Calculated properties

HSE06-D3(BJ) on r²SCAN+rVV10 geometries predicts that a bilayer of α-In2Se3 (fourfold side up) on α-In2Se3 (fourfold side down) in AbBcA AcBbA stacking (out-of-plane pressure of 1 GPa, stacking labeled bottom to top, anions in uppercase) (remark: not checked against measurements; a layer's own planes slip at some shifts, so it may keep its form only by symmetry; sensitive to the layer spacing, which this method didn't relax) has an energy (enthalpy) relative to AbBcA BaCcB stacking of 231.46 meV per unit cell.